We ran DFT-HSE06 on ordered KZr₀.₅Ti₀.₅O₃ [Cm, monoclinic] ([100] axis strained uniaxially by +0.8%) and found that its CBM effective mass is 1.48 mₑ.

We ran r2SCAN+D3(BJ) on CdI2-type hafnium disulfide (+2% axial strain along [0001] at fixed cross-section) and found that its CBM effective mass is 0.61 mₑ.

We ran DFT-PBEsol on K3Rb3H4F2 [C2] and found that its CBM effective mass is 0.63 mₑ.

When C10H4Br4N2 [Cc] (at 4 GPa) is calculated with DFT (LDA), the CBM effective mass is 2.25 mₑ.